Simulation summary

| crystal | symmetry | case | method | result |
|---|---|---|---|---|
| Al1 Au1 S2 | C2/c | - | HSE06 | cell length a 14.49 Å; length of lattice vector b 3.554 Å; c 6.174 Å; density ρ 6.299 g cm⁻³; average nearest-neighbor distance 2.337 Å; conventional unit cell angle β 107.2 ° |
| K1 O3 Ru1 | R-3m | - | r²SCAN | cell length a 5.361 Å; c 17.09 Å; density ρ 4.406 g cm⁻³; average nearest-neighbor distance 2.120 Å; shortest interatomic distance 1.941 Å |
| Ca3 Co2 O6 | R-3c | Mn_Co (site 1 of 2), 1-in-8 replacement | HSE06 | cell length a 9.072 Å; c 10.37 Å; mean dopant-site bond length (CN = 6) 1.932 Å; relative change in volume per atom 0.492 % |
| Nb3Te4 | P63/m | Br substituting for Te (6-fold site), 1 in 16 | r²SCAN | cell length a 10.84 Å; c 3.648 Å; mean dopant-site bond length (CN = 6) 2.998 Å; relative change in volume per atom 0.198 % |